Simulation summary

[PW91] ZrV₂CN₂(11-20) surface (space group P3m1, No. 156), d_slab = 6.1 Å: density of states within about 0.2 eV of the Fermi level = 0.498 states/eV per atom
[PBEsol] Si₂CGe (space group P3m1, No. 156): lattice constant a = 3.450 Å, lattice constant c = 17.71 Å